Q: What does r2SCAN give for ZrCrN2 (space group P-6)?
A: The ρ is 6.563 g/cm3, the average nearest-neighbor distance is 2.013 Å, the lattice parameter a is 5.135 Å, the lattice parameter c is 5.693 Å and the first-shell ⟨d⟩ at the Cr site is 2.030 Å.

Task: estimate the r2SCAN result for Pd3Au3In2 (space group Pmmm) (-1.5% strain along the [001] axis, no transverse cell relaxation).
Answer: average nearest-neighbor distance 2.831 Å, minimum first-shell distance around Pd 2.806 Å and longest center-to-vertex distance in the Pd coordination polyhedron 2.921 Å

Q: What does PBEsol give for NaLiBeGeSe4 (space group I-4) (uniaxially strained by +0.5% along [001])?
A: The conduction-band effective mass is 0.65 m_e.

Task: estimate the HSE06 result for YFe2Al2 (space group I4/mmm) (remark: doubtful: it relaxed to a cell whose proportions differ from the given one's by over 8%).
Answer: enthalpy of formation -0.1 eV/atom

Q: What does PBEsol give for Rh2Co3PtAl2 (space group Pmmm)?
A: The mean atomic volume is 13 Å3/atom.

Q: What does HSE06 give for Rh2CuAl3 (space group P4/mmm)?
A: The density of electronic states g(E) within roughly 0.2 eV on either side of the Fermi level is 0.173 states/eV per atom.

Task: estimate the PET-MAD-S 1.6 (machine-learned potential) result for Ba2SrAu3In9 (space group Fmm2).
Answer: enthalpy of formation -0.6 eV/atom

Q: What does r2SCAN give for W3MoO12 (space group Pmm2) ((010) plane strained biaxially by -0.5%)?
A: The calculated Eg (direct) is 0.676 eV.

Task: estimate the PBEsol result for Sc5Al3C (space group P6_3/mcm).
Answer: density of electronic states g(E) within roughly 0.4 eV on either side of the Fermi level 0.853 states/eV per atom

Task: estimate the PBEsol result for Pd2SbTe3 (space group P-3m1).
Answer: density of electronic states g(E) within roughly 0.4 eV on either side of the Fermi level 0.468 states/eV per atom

When unstrained CdSe (P63mc) is measured, the electron mass is 0.13 m_e (mean value).
Q: What does PBEsol give for wurtzite cadmium selenide (uniaxially strained by -1.2% along [1-100])?
A: The conduction-band effective mass is 0.05 m_e.

Task: estimate the HSE06 result for CrAl (space group P4/nmm).
Answer: incompressibility 172 GPa

Task: estimate the r2SCAN+D3(BJ) result for C6HBr2N3O6 (space group C2) (at 3 GPa).
Answer: lowest zone-center optical phonon frequency (negative if imaginary) 51.53 cm^-1

Task: estimate the PBEsol result for La2PAs (space group P4/mmm) (remark: without LO-TO splitting).
Answer: highest optical phonon frequency at Γ 194 cm^-1

Q: What does MS1 give for RbCuF6 (space group R-3) (remark: doubtful)?
A: The conduction-band effective mass is 5.10 m_e.

Task: estimate the PET-OMat-S (machine-learned potential) result for Ag2HgGeSe4 (space group Pmn2_1) ((001) plane strained biaxially by -1%).
Answer: energy difference ΔE with respect to the unstrained lattice 1.173 meV per atom and avg. in-plane stress (+ = tension) -0.687 GPa

Q: What does r2SCAN give for ScIn3S6 (space group R-3) (-0.5% biaxial strain in the (10-10) plane)?
A: The strain along the (10-10) plane normal is 0.487 %.

Task: estimate the LDA result for NbSnSe4 (space group C2/m) (fixed NbSnS4 cell).
Answer: density of electronic states g(E) within roughly 0.2 eV on either side of the Fermi level 0.378 states/eV per atom

Q: What does LDA give for Bi2TeI (space group R-3m) ((0001) plane strained biaxially by -0.8%)?
A: The mean atomic volume is 36 Å3/atom.

Task: estimate the r2SCAN result for CdAl2Te4 (space group P-42m) (remark: doubtful).
Answer: hole effective mass (harmonic mean over directions) 0.636 m_e

Task: estimate the rev-vdW-DF2 result for lutetium(III) telluride (Lu2Te3) (space group R-3m).
Answer: median optical transition energy 3.592 eV

Task: estimate the r2SCAN result for ThSeF2 (space group Pmmn).
Answer: incompressibility 114 GPa

Q: What does PBEsol+DMFT give for distrontium cuprate (Sr2CuO3) (space group Immm)?
A: The maximum PM-phase persistent d-shell moment is 0.142 Bohr magnetons, the max. instantaneous d moment is 0.759 Bohr magnetons and the m*/m_band is 1.610.

Q: What does PBEsol give for CoNi3Si8 (space group Cmmm) ((010) plane strained biaxially by +2.25%)?
A: The mean atomic volume is 13 Å3/atom.